Computed values

1. tetragonal AlPt5 (1 1 0) (space group P4/mmm, no. 123), 9.8 Å film: mBEEF density of states within about 0.2 eV of the Fermi level 0.981 states/eV per atom
2. tetragonal AlGe2LaTi (1 0 0) (space group I-4m2, no. 119), 10.2 Å film: r2SCAN+SOC density of states within about 0.2 eV of the Fermi level 0.742 states/eV per atom
3. trigonal CoFeMnNi (11-20) (space group P3m1, no. 156), 6.1 Å film: r²SCAN density of states within about 0.2 eV of the Fermi level 0.652 states/eV per atom, spin polarisation near the Fermi level -55.15 %, largest spin moment on one atom 4.200 μB
4. Co3Ge2Zn2, thin (0001)-oriented layer, about 13 Å thick (on the ordered crystal's own axes), with Cd for the outermost Zn: r²SCAN density of states within about 0.2 eV of the Fermi level 0.623 states/eV per atom
5. hexagonal InNi2Y (10-10) (space group P6_3/mmc, no. 194), 11.3 Å film: r2SCAN+rVV10 density of states within about 0.2 eV of the Fermi level 0.675 states/eV per atom
6. tetragonal As2CsRh2 (space group I4/mmm, no. 139): vdW-DF density of states within about 0.2 eV of the Fermi level 0.349 states/eV per atom
7. tetragonal Al5Co2CuRu2 (1 1 0) (space group P4/mmm, no. 123), 4.2 Å film: PBEsol density of states within about 0.2 eV of the Fermi level 1.194 states/eV per atom, spin polarisation near the Fermi level -41.22 %, largest spin moment on one atom 0.630 μB
8. tetragonal CdSe4Sn3 (1 1 0) (space group P4/mmm, no. 123), 11.8 Å film: PBEsol density of states within about 0.2 eV of the Fermi level 0.046 states/eV per atom
9. CeRh2B2C (space group I4/mmm), (100) surface, 5.7 Å film: PBEsol (remark: doubtful: the average over energy may be far from the value at the Fermi level itself, and can even change the other way) density of states within about 0.2 eV of the Fermi level 1.764 states/eV per atom
10. SrLa2 (space group P-3m1), (10-10) surface, 9.8 Å film: r²SCAN (remark: doubtful) density of states within about 0.2 eV of the Fermi level 1.442 states/eV per atom
11. cubic F6NaRh (space group Fm-3m, no. 225): r²SCAN density of states within about 0.2 eV of the Fermi level 0.935 states/eV per atom, spin polarisation near the Fermi level -100 %, largest spin moment on one atom 1.087 μB
12. tetragonal AgGa5Mg4 (space group P4/mmm, no. 123): r2SCAN-L (remark: doubtful) density of states within about 0.2 eV of the Fermi level 0.313 states/eV per atom
13. trigonal Pd2Se6Te (0001) (space group P-31m, no. 162), 19.4 Å film: MVS density of states within about 0.2 eV of the Fermi level 0.410 states/eV per atom
14. tetragonal NiPd2 (1 0 0) (space group I4/mmm, no. 139), 4.1 Å film: HSEsol density of states within about 0.2 eV of the Fermi level 0.346 states/eV per atom, spin polarisation near the Fermi level -24.36 %, largest spin moment on one atom 1.503 μB
15. tetragonal Mn3Ni2 (1 0 1) (space group P4/mmm, no. 123), 10.8 Å film: HSEsol density of states within about 0.2 eV of the Fermi level 0.198 states/eV per atom, spin polarisation near the Fermi level 18.24 %, largest spin moment on one atom 4.389 μB
16. orthorhombic Al2NiSc (0 0 1) (space group Cmcm, no. 63), 13.3 Å film: HSE06 density of states within about 0.2 eV of the Fermi level 0.311 states/eV per atom